First-principles data

transition-state theory on HSE06-D3(BJ)//r²SCAN+rVV10 predicts that the reaction O-[C3H9Si]* + Ru(EtCp)2 → O-Ru(EtCp)* + [C3H9Si]EtCp (Ru(EtCp)2 = bis(ethylcyclopentadienyl)ruthenium) at a full inhibitor layer of (dimethylamino)trimethylsilane (bound by SiMe3(NMe2) + H* → SiC3H9* + C2H7N; 2.5 per nm²), less one molecule per cell, on α-cristobalite SiO2(101) with 4.9 single silanols per nm² (1.63 nm² cell, gas at 10 Pa) (remark: not checked against measurements; a higher saddle may lie on the way; from a constrained structure, not a true saddle; the separated products may be too high; with estimated vibrations) has a lg(r_net / s⁻¹) per site, competing pathways excluded, T = 150 °C of -40.3, a lg(r_net / s⁻¹) per site, competing pathways excluded, T = 250 °C of -33.2 and a lg(r_net / s⁻¹) per site, competing pathways excluded, T = 350 °C of -28.4.

transition-state theory on ωB97M-V//r²SCAN+rVV10 predicts that the reaction [C2H2N3]* + MoO2Cl2 → Cl* + [C2H2N3]MoO2Cl at a full inhibitor layer of 1,2,4-triazole (bound by triazole + NH2* → C2H2N3* + NH3; 3.4 per nm²) on amorphous Si3N4 surface with 4.3 NH2 nm⁻² and 4.3 NH nm⁻² (1.16 nm² periodic slab, gas held at 10 Pa) (remark: not checked against measurements; an unconfirmed saddle; its edge-sharing tetrahedra may be unusually reactive; one patch of a glass that a learned potential made; the slab has a lower form; with estimated vibrations) has a lg(r_net / s⁻¹) per site, competing pathways excluded, T = 250 °C of -5.2, a lg(r_net / s⁻¹) per site, competing pathways excluded, T = 400 °C of -4.2 and a lg(r_net / s⁻¹) per site, competing pathways excluded, T = 550 °C of -3.5.

transition-state theory on rev-vdW-DF2//r²SCAN+rVV10 predicts that the reaction Hf(NMe2)4 → C8H23HfN4* + H* (by C-H scission; Hf(NMe2)4 = tetrakis(dimethylamido)hafnium) at a full inhibitor layer of butanethiol (bound by BuSH → C4H9S* + ½ H2; 5.7 per nm²), less one molecule per cell, on bare Ru(0001) slab (1.57 nm² periodic slab, gas held at 10 Pa) (remark: not checked against measurements; a product has no bond to the surface, and might desorb; an unconfirmed saddle; assumes that the H is carried off; with estimated vibrations) has a lg(r_net / s⁻¹) per site, competing pathways excluded, T = 150 °C of -27.2, a lg(r_net / s⁻¹) per site, competing pathways excluded, T = 250 °C of -23.3 and a lg(r_net / s⁻¹) per site, competing pathways excluded, T = 350 °C of -20.6.

transition-state theory on rev-vdW-DF2//r²SCAN+rVV10 gives the reaction aniline → NHPh* + H* (by N-H scission, with the H going to the surface's O) on (2×1)-O/Mo(110) with 1/2 ML of O at 3-fold sites (1.12 nm² periodic slab, gas held at 10 Pa) (remark: this method missed its lab check on sticking probabilities; the product can fall back, so it assumes a further step that takes 1 s; with estimated vibrations) a lg(r_net / s⁻¹) per site, competing pathways excluded, T = 150 °C of -5.2, a lg(r_net / s⁻¹) per site, competing pathways excluded, T = 250 °C of -6.9, a lg(r_net / s⁻¹) per site, competing pathways excluded, T = 350 °C of -8.2 and a lg(r_net / s⁻¹) per site, competing pathways excluded, T = 450 °C of -9.0.